formula & space group & functional & remark & E$_f$ [eV per atom] \\
\hline
CeSeH & P6$_3$/mmc, No. 194 & MACE-MPA-0 (machine-learned potential) & - & -1.41 \\
TiPt & P2$_1$/m, No. 11 & MACE-MPA-0 (machine-learned potential) & doubtful & -0.93 \\